WF₆ adsorbed on GaN(0001) with 3/4 of the surface Ga atoms capped by H (adsorbed as the whole molecule, 0.95 per square nanometre) was studied in r²SCAN+rVV10 (remark: the slab has an unscreened polarization field; a bond of the surface opens), where its deformation energy of the surface equals 0.89 eV, its deformation energy of the adsorbate equals 1.58 eV, its interaction energy of the deformed adsorbate and surface equals -3.43 eV and its nonlocal dispersion term of the adsorption energy equals -0.40 eV.